SiCl2 adsorbed on the Si-terminated HfSi(210) surface (b < c < a) / rev-vdW-DF2 (remark: this method missed its lab check on binding energies) / harmonic free energy of adsorption at 10 Pa (200 °C) -1.36 eV / harmonic free energy of adsorption at 10 Pa (300 °C) -1.10 eV / harmonic free energy of adsorption at 10 Pa (400 °C) -0.85 eV
Al(CH2CHCH2)[N(CH3)2]2 adsorbed on Al-terminated Ni2Al3(10-11) / RPBE//rev-vdW-DF2 (remark: the same calculation in rev-vdW-DF2 missed its lab check on binding energies) / harmonic free energy of adsorption at 10 Pa (200 °C) 0.30 eV / harmonic free energy of adsorption at 10 Pa (300 °C) 0.66 eV / harmonic free energy of adsorption at 10 Pa (400 °C) 1.03 eV